Computed values

With DFT-PBEsol, we obtain for orthorhombic Cr3ReFe2Al2 (Fmmm, no. 69) a mean nearest-neighbour (NN) distance of rhenium for a coordination number of 14 of 2.651 Å.